Calculated properties

At the vdW-DF-cx level, K4F3Br (space group Pmmm) shows a lowest Γ-point phonon frequency excluding acoustic modes (imaginary reported as negative) of -50.18 1/cm. At the DFT (r2SCAN) level, Ta3HfO8 (space group Pmmm, orthorhombic) (remark: doubtful: the cells may differ in a second way, such as a distortion that only some of them made, so their differences needn't come from the stated change) shows a density of electronic states g(E) within roughly 0.4 eV on either side of the Fermi level of 0.903 states/eV per atom.